At the r2SCAN+rVV10 level, a wurtzite Al0.67Sc0.33N(0001) capacitor with short-circuited Ir(111) electrodes (8 cation planes thick, ordered alloy with zigzag chains of the rarer cation, fcc Ir strained to fit the film, abrupt single-domain model, polarized from bottom to top, with one N vacancy in the outermost layer at the top interface, one per 55 Å², neutral cell, planes counted from the interface that the polarization points away from) (remark: not checked against measurements) shows a mean cation Bader charge in cation plane 1 of 2.22 e, a mean cation Bader charge in cation plane 2 of 2.23 e, a mean cation Bader charge in cation plane 3 of 2.23 e, a mean cation Bader charge in cation plane 4 of 2.23 e, a mean cation Bader charge in cation plane 5 of 2.23 e and a mean cation Bader charge in cation plane 6 of 2.22 e. At the r2SCAN+rVV10 level, wurtzite Zn0.67Mg0.33O(0001) sandwiched between short-circuited Ti-terminated TiB2(0001) electrodes (8 cation planes thick, ordered alloy with zigzag chains of the rarer cation, AlB2-type TiB2 strained to fit the film, single domain, planes counted from the interface that the polarization points away from) (remark: not checked against measurements; the electrode is strained by up to 7.3%; an interface reacted) shows a mean cation Bader charge in cation plane 1 of 1.01 e, a mean cation Bader charge in cation plane 2 of 1.37 e, a mean cation Bader charge in cation plane 3 of 1.39 e, a mean cation Bader charge in cation plane 4 of 1.40 e, a mean cation Bader charge in cation plane 5 of 1.40 e and a mean cation Bader charge in cation plane 6 of 1.40 e. At the r2SCAN+rVV10 level, a shorted capacitor of tetragonal (P42/nmc) Hf0.5Zr0.5O2 (100) between RuAl(110) electrodes (8 cation planes thick, ordered alloy, clamped to the polar phase's lattice, pseudocubic indices, fourfold axis in the plane along the polar phase's long axis, CsCl-type RuAl strained to fit the film, abrupt single-domain model, planes counted from an interface, mean of both sides) (remark: not checked against measurements) shows a mean cation Bader charge in cation plane 1 of 2.41 e, a mean cation Bader charge in cation plane 2 of 2.66 e, a mean cation Bader charge in cation plane 3 of 2.67 e and a mean cation Bader charge in cation plane 4 of 2.67 e. According to r2SCAN+rVV10, a wurtzite Al0.67Sc0.33N(0001) capacitor with short-circuited Mo(110) electrodes (8 cation planes thick, ordered alloy with zigzag chains of the rarer cation, bcc Mo strained to fit the film, abrupt single-domain model, with Al in place of the metal of the electrode's first plane at its top interface, polarized toward the top interface, planes counted from the interface that the polarization points away from) (remark: not checked against measurements; an electrode reconstructed) has a mean cation Bader charge in cation plane 1 of 2.18 e, a mean cation Bader charge in cation plane 2 of 2.22 e, a mean cation Bader charge in cation plane 3 of 2.22 e, a mean cation Bader charge in cation plane 4 of 2.22 e, a mean cation Bader charge in cation plane 5 of 2.22 e and a mean cation Bader charge in cation plane 6 of 2.22 e.